Within rigid-ion Morse (force field), monoclinic ordered Mg0.625Zn0.375O (Pm) is found to have a ΔE_mix vs. R3m ZnO and R3m MgO of -0.359 meV/atom.

monoclinic ordered Mg0.75Zn0.25O (Pm) was studied in r²SCAN (remark: doubtful: it includes the strain energy of another functional's geometry), where its ΔE_mix vs. R3m ZnO and R3m MgO equals -6.454 meV/atom.